Simulation summary

Crystal & Space group & Case & Method & Mean electron mass [electron masses] \\
\hline
orthorhombic ordered In0.4Ga0.6P & Imm2 & biaxially strained by -0.8% in the (100) plane & HSE & 0.12 \\